Computed values

[GGA-PBEsol] bcc Nb(110) slab, 11.7 Å slab (remark: doubtful: it includes the strain energy of another functional's geometry): surface energy per unit area = 2.33 J/m2 [experiment: Nb (Im-3m): mean surface energy = 2.1 J/m² (high temperature, near melting point)]
[DFT-LDA] 2H-WTe2, two-dimensional structure, 1L: ionisation energy = 5.00 eV
[PBE+D3(BJ)] InGa2Se2S (Cm), two-dimensional structure, 1L: mean nearest-neighbour distance = 2.443 angstrom, vertical distance between the top and bottom atoms = 5.250 angstrom, a = 3.795 angstrom, lattice constant b = 19.73 angstrom
[rSCAN] Ga2Al3As5 (I-4m2), (100) surface, 8.1 Å film: calculated minimum direct energy gap = 1.759 eV